Computed values

With harmonic transition-state theory on RPBE//rev-vdW-DF2, we obtain for H transfer from adsorbed CH3CHC to the Ni/Si-terminated NiSi(010) surface (unit cell with b < a < c) to give CH2CHC* and H* a log10(kf/s⁻¹) at 200 °C of 2.6, a log10(kf/s⁻¹) at 300 °C of 4.3, a log10(kf/s⁻¹) at 400 °C of 5.5 and a log10 of the reverse rate constant in s⁻¹ at 300 °C, per site at unit coverages of 3.9.
With harmonic transition-state theory on RPBE//rev-vdW-DF2, we obtain for CH3CH(CH)NC(CH3)NCH(CH3)CH3(a) → CH3CH(CH3)NC(CH3)N(a) + CH3CHCH(a), CoAl(110), Al/Co termination (remark: the program warned about an electronic state) a log10(kf/s⁻¹) at 200 °C of 5.9, a log10(kf/s⁻¹) at 300 °C of 7.3, a log10(kf/s⁻¹) at 400 °C of 8.2 and a log10 of the reverse rate constant in s⁻¹ at 300 °C, per site at unit coverages of -4.3.
With harmonic transition-state theory on RPBE//rev-vdW-DF2, we obtain for SiF2* → SiF* + F* on the Si-terminated Mo3Si(110) surface a log10(kf/s⁻¹) at 200 °C of 5.4, a log10(kf/s⁻¹) at 300 °C of 6.6, a log10(kf/s⁻¹) at 400 °C of 7.4, a log10 of the reverse rate constant in s⁻¹ at 300 °C, per site at unit coverages of 7.8 and a log10 of the probability of reaction per surface impingement from the gas at 300 °C of 0.0.
With harmonic transition-state theory on optB88-vdW//rev-vdW-DF2, we obtain for the surface reaction cyclo[CH(SiH)CHCHCHCH](ads) → cyclo[CH(Si)CHCHCHCH](ads) + H(ads) on CoSi(100) with mixed Co/Si termination (remark: the same calculation in rev-vdW-DF2 missed its lab check on barriers) a log10(kf/s⁻¹) at 200 °C of 10.4, a log10(kf/s⁻¹) at 300 °C of 10.9 and a log10(kf/s⁻¹) at 400 °C of 11.3.